compound	space group	case	theory	remark	result
NbV4Pt5	P4/mmm	(101) surface, 10.7 Å film	SOGGA	doubtful: the cells may differ in a second way, such as a distortion that only some of them made, so their differences needn't come from the stated change	density of states N(E) averaged over approximately EF ± 0.2 eV 1.041 states/eV per atom
Zr2Pd2Au(001) surface	Cmcm	slab thickness = 4.9 Å	PBEsol	-	density of states N(E) averaged over approximately EF ± 0.2 eV 0.822 states/eV per atom
Sr2Ni2Sn2N(010) surface	C2/m	slab thickness = 6.2 Å	r2SCAN+rVV10	-	density of states N(E) averaged over approximately EF ± 0.2 eV 0.521 states/eV per atom
Ca3Pd2Ag(110) surface	P4/mmm	slab thickness = 7.5 Å	HISS	doubtful	density of states N(E) averaged over approximately EF ± 0.2 eV 0.313 states/eV per atom
CaCu2As2	P4/nmm	(100) surface, 6.2 Å film	r2SCAN+SOC	-	density of states N(E) averaged over approximately EF ± 0.2 eV 0.521 states/eV per atom
Pd3AgTe	P2_1/m	-	PBEsol	-	density of states N(E) averaged over approximately EF ± 0.2 eV 0.392 states/eV per atom; polycrystalline shear modulus in the Voigt-Reuss-Hill approximation 26.68 GPa; Young's modulus E in the Hill approximation 75.15 GPa; isotropic Poisson ratio (VRH) 0.408; longitudinal acoustic velocity (polycrystalline average) 3.925 km/s; polycrystalline shear wave velocity 1.547 km/s
ScNi2Sb(110) surface	Fm-3m	slab thickness = 8.7 Å	PBEsol	doubtful	density of states N(E) averaged over approximately EF ± 0.2 eV 0.536 states/eV per atom
Fe6ZrGe4	R-3m	(0001) surface, 13.1 Å film	SOGGA	not the ground state	density of states N(E) averaged over approximately EF ± 0.2 eV 1.011 states/eV per atom; degree of spin polarisation around EF -11.32 %; largest local spin magnetic moment μ_spin 2.433 Bohr magnetons
Y2HfN3	I4/mmm	(001) surface, 14.1 Å film	HSE06	-	density of states N(E) averaged over approximately EF ± 0.2 eV 0.242 states/eV per atom
Ca2Mg3Y(110) surface	P4/mmm	slab thickness = 8.1 Å	HISS	-	density of states N(E) averaged over approximately EF ± 0.2 eV 0.885 states/eV per atom
NbSn2S4Se2	C2/m	two-dimensional crystal, 2 ML	HSE06+D3(BJ)	-	density of states N(E) averaged over approximately EF ± 0.2 eV 0.170 states/eV per atom
Ta3Cu2Al3	P3m1	-	PBEsol	-	density of states N(E) averaged over approximately EF ± 0.2 eV 0.420 states/eV per atom; polycrystalline shear modulus in the Voigt-Reuss-Hill approximation 55.47 GPa; Young's modulus E in the Hill approximation 146.3 GPa; elastic modulus C11 221.6 GPa; elastic modulus C12 130.6 GPa; elastic modulus C13 58.11 GPa